Simulation summary

hexagonal Rh3ZrGe2 (No. 194) by r2SCAN, from the Fermi surface => mean plasma frequency 3.72 eV
1:2 ordered perovskite Ta2ZnBa3O9 by HSEsol => calculated E_gap 5.0 eV
ZnBeSiO4 (I-4), (112) surface by r2SCAN (remark: may be polar) => surface energy σ 2.8 J/m^2
ScTaW2C4 (Pnma), dilute Cu solute by r2SCAN => copper heat of solution 3.67 eV, ΔH_sol(Cu) at saturation 3.67 eV, ΔV_rel(Cu) 9.3 Å^3, heat of solution at saturation minus that from the element 0.00 eV
rhombohedral Mg3SiPo (No. 166) by r2SCAN+rVV10 => calculated density 3.89 g/cm3, ΔE vs. competing phases 21 meV/atom, cohesive energy (E_coh) 2.93 eV atom⁻¹
tetragonal Hg2PdMg (No. 139) by r2SCAN => volume 18 A^3/atom
Li3MgScZrN4 (Cm), neutral N vacancy by r2SCAN => M_tot(with vacancy) − M_tot(pristine) 0.00 μB
La3FeO6 (Cmc21) by HSE06 (remark: the magnetic order is undecided) => magnetization M 0.5 μB/atom
cubic Mo3Sc (No. 225) by r2SCAN => E_form 0.2 eV atom⁻¹
orthorhombic Be4Zn3O7 (No. 36) by r2SCAN => volume 9 A^3/atom
monoclinic PaNiLaBaO6 (112) (No. 7) by r2SCAN+U => surface energy σ 1.0 J/m^2
monoclinic Na2Sr4O10 (No. 14) by r2SCAN => magnetization M 0.0 μB/atom
VPt3 (P63/mmc) by r2SCAN => energy gain of noncollinear order over the lowest collinear state 3.5 meV per magnetic atom, energy lowering due to spin noncollinearity with the structure frozen 0.0 meV per magnetic atom, energy gain of noncoplanar order over the lowest coplanar or collinear state 0.0 meV per magnetic atom, energy gain ΔE of the lowest spin order identified, collinear or noncollinear, vs. the candidate's own order 11.8 meV per magnetic atom, angle between moments on the nearest non-collinearly aligned neighbours 120 degrees, m_net per magnetic atom (spins free to rotate) 0.00 μB
trigonal Pa2Th2O9 (0001) (No. 164) by r2SCAN => ionization potential (IP) 5.7 eV
orthorhombic Mo2Cr3O12 (100) (No. 60) by r2SCAN => ionization potential (IP) 7.3 eV
hexagonal MnYGe (No. 189) by r2SCAN => magnetization M 0.0 μB/atom